DFT results

Compound, Symmetry, System, Functional, Remark, Result
B2NSb, "Amm2, orthorhombic", on the lattice of B2NAs, rVV10, -, density of states within about 0.4 eV of the Fermi energy 0.189 states/eV per atom
CoVSi, "Pnma, orthorhombic", -2% biaxial strain in the (100) plane, RPBE, -, density of states within about 0.4 eV of the Fermi energy 0.722 states/eV per atom
Fe4C, "Pm-3m, cubic", no spin, GGA-PBE, -, density of states within about 0.4 eV of the Fermi energy 2.064 states/eV per atom; energy relative to the ferromagnetically initialized state 313.0 meV per Fe atom
TiPt3S6Se2, P3m1, -2.4% biaxial strain in the (0001) plane, PBE+D3(BJ), -, density of states within about 0.4 eV of the Fermi energy 0.213 states/eV per atom; strain energy per atom 12.24 meV per atom; average in-plane stress (tensile positive) -4.306 GPa
GaZnNi2, "Pmm2, orthorhombic", -0.75% uniaxial strain along [001], GGA-PBE, -, density of states within about 0.4 eV of the Fermi energy 0.512 states/eV per atom; strain energy per atom 0.013 meV per atom; longitudinal stress in uniaxial tension (+) or compression (−) 0.050 GPa
Ni9Fe2Mn, "P4/mmm, tetragonal", +2.25% biaxial strain in the (001) plane, RPBE, -, density of states within about 0.4 eV of the Fermi energy 0.766 states/eV per atom; spin polarization near E_F -40.51 %; maximum spin magnetic moment on a single atom 3.224 μB
SnMo6S8, "R-3, rhombohedral", -, GGA-PBEsol, doubtful, density of states within about 0.4 eV of the Fermi energy 0.471 states/eV per atom
La3TiAl2O9, P4/mmm, -1% uniaxial strain along [110], GGA-PBE, -, density of states within about 0.4 eV of the Fermi energy 0.197 states/eV per atom; spin polarization near E_F 28.24 %; maximum spin magnetic moment on a single atom 0.509 μB; strain energy per atom 1.018 meV per atom; longitudinal stress in uniaxial tension (+) or compression (−) -2.709 GPa
PbSi5Ge6, "Cm, monoclinic", -, WC, -, density of states within about 0.4 eV of the Fermi energy 0.069 states/eV per atom
Zr2TiY, "P3m1, trigonal", -, r2SCAN meta-GGA, -, density of states within about 0.4 eV of the Fermi energy 1.159 states/eV per atom
MgTi4O8, R-3m, "+1.6% biaxial strain in the (0001) plane, other dimensions held", GFN1-xTB (tight binding), -, density of states within about 0.4 eV of the Fermi energy 0.727 states/eV per atom
Ni5Co3Si8, "Pm, monoclinic", +1% uniaxial strain along [001], LAK, -, density of states within about 0.4 eV of the Fermi energy 0.311 states/eV per atom
Sn2CuAg, "P3m1, trigonal", -, GGA-PBEsol, -, density of states within about 0.4 eV of the Fermi energy 0.335 states/eV per atom
TiNbN2, Imma, on the lattice of ZrNbN2, WC, -, density of states within about 0.4 eV of the Fermi energy 0.520 states/eV per atom
Ni7Pt5Fe4, "P-4m2, tetragonal", +1.5% shear strain between [100] and [001], GGA-PBEsol, -, density of states within about 0.4 eV of the Fermi energy 0.901 states/eV per atom; spin polarization near E_F -51.42 %; maximum spin magnetic moment on a single atom 3.025 μB; strain energy per atom 1.119 meV per atom; shear stress component 1.968 GPa
SnCoAg2S4, "Fmm2, orthorhombic", -, GGA-PBEsol, -, density of states within about 0.4 eV of the Fermi energy 0.450 states/eV per atom; maximum spin magnetic moment on a single atom 1.851 μB
SnHgMn2, "Pmmm, orthorhombic", -, DFT-LDA, -, density of states within about 0.4 eV of the Fermi energy 0.667 states/eV per atom; maximum spin magnetic moment on a single atom 3.804 μB
CoP3, "Im-3, cubic", -, WC, doubtful, density of states within about 0.4 eV of the Fermi energy 0.054 states/eV per atom
Ni8CoFe2Mn, "Pmm2, orthorhombic", -0.8% biaxial strain in the (010) plane, GGA-PBE, -, density of states within about 0.4 eV of the Fermi energy 0.839 states/eV per atom; spin polarization near E_F -36.29 %; maximum spin magnetic moment on a single atom 3.266 μB; strain energy per atom 1.210 meV per atom; average in-plane stress (tensile positive) -2.250 GPa
GaB5N3P3, Amm2, at 1.5 GPa, PBEsol+D3(BJ), -, density of states within about 0.4 eV of the Fermi energy 0.030 states/eV per atom
Au10HfCa, "P6/mmm, hexagonal", -, revTPSS, -, density of states within about 0.4 eV of the Fermi energy 0.469 states/eV per atom
Sn4Li9, "P63/mmc, hexagonal", -, RPBE, -, density of states within about 0.4 eV of the Fermi energy 0.236 states/eV per atom
NiFeO2, "Fd-3m, cubic", -, GGA-PBE, not the ground state; doubtful, density of states within about 0.4 eV of the Fermi energy 0.857 states/eV per atom; spin polarization near E_F -82.63 %; maximum spin magnetic moment on a single atom 3.685 μB; total-energy difference E − E(ordered R-3m) -67.97 meV per atom
NbTaVC3, "C2/m, monoclinic", C2/m order with 56% unlike pairs, GGA-PBEsol, -, density of states within about 0.4 eV of the Fermi energy 0.421 states/eV per atom; total energy with respect to the C2/m configuration with 67% unlike-atom pairs 0.656 meV per atom
Ni2Mn3Si, "Fd-3m, cubic", +0.5% biaxial strain in the (001) plane, r²SCAN+rVV10, -, density of states within about 0.4 eV of the Fermi energy 0.366 states/eV per atom; spin polarization near E_F 8.03 %; maximum spin magnetic moment on a single atom 3.599 μB
MgTi2S4, "Fd-3m, cubic", at 9 GPa, GGA-PBEsol, -, density of states within about 0.4 eV of the Fermi energy 0.632 states/eV per atom
Mo2W3HfN6, "P-3m1, trigonal", +2% biaxial strain in the (0001) plane, GGA-PBEsol, -, density of states within about 0.4 eV of the Fermi energy 0.396 states/eV per atom; strain energy per atom 15.57 meV per atom; average in-plane stress (tensile positive) 12.60 GPa
CsLaBi2O7, P4/mmm, on the lattice of CsLaNb2O7, r²SCAN+rVV10, doubtful, density of states within about 0.4 eV of the Fermi energy 0.047 states/eV per atom
Zr3HfN4, "P-3m1, trigonal", at 4 GPa, revPBE, -, density of states within about 0.4 eV of the Fermi energy 0.256 states/eV per atom
LaThW2B8, Amm2, "+1.5% biaxial strain in the (001) plane, other dimensions held", r²SCAN+D3(BJ)-ATM+SOC, -, density of states within about 0.4 eV of the Fermi energy 0.245 states/eV per atom; strain energy per atom 8.588 meV per atom; average in-plane stress (tensile positive) 7.620 GPa
ReMoS3Se, "P-6m2, hexagonal", "+3% biaxial strain in the (0001) plane, other dimensions held", GGA-PBE, -, density of states within about 0.4 eV of the Fermi energy 0.503 states/eV per atom
Ti3ReS5Se3, P3m1, on the lattice of Mo3ReS5Se3, r²SCAN+D3(BJ)-ATM, -, density of states within about 0.4 eV of the Fermi energy 0.386 states/eV per atom; spin polarization near E_F 16.40 %; maximum spin magnetic moment on a single atom 0.433 μB